First-principles data

| Compound | Symmetry | Method | Remark | Energy of mixing from AgPS3 and AgPTe3 in the C2/m structure [meV/atom] |
|---|---|---|---|---|
| Ag$_{2}$P$_{2}$Te$_{5}$S | C2, #5 | r2SCAN meta-GGA | doubtful: it includes the strain energy of another functional's geometry | 4.918 |